We ran r²SCAN ΔSCF on an O atom (neighbours Ga at 1.80 Å (which has 4 O), Zn at 1.89 Å (4 O), Zn at 1.93 Å (4 O); 3.23 Å from the defect) at interstitial H (charge -1; as H on metal; nearest metals Ga at 1.6 Å, Ga at 2.1 Å, Ga at 2.9 Å, Zn at 3.1 Å and Zn at 3.2 Å) in amorphous Ga-Zn oxide (Ga:Zn = 2:1) (remark: not checked against measurements; a learned potential made the glass; usually not the lowest form at this charge; includes a lasting rearrangement of the glass; without the cell's charged background, about 0.2 eV higher per unit of positive charge) and found that its O 1s BE shift vs. mean O BE of the defect-free film is -0.85 eV.